Simulation summary

compound	system	method	remark	φ (uncoated substrate) [eV]
pristine (100) facet of Cu	ordered monolayer of the carboxylic acid C19H38O2 (R-COOH → RCOO* + ½ H2, R = octadecyl), 5.26 molecules/nm², 2 per cell	optB88-vdW on rev-vdW-DF2 geometries	not checked against measurements; noisy by about 0.05 eV	4.83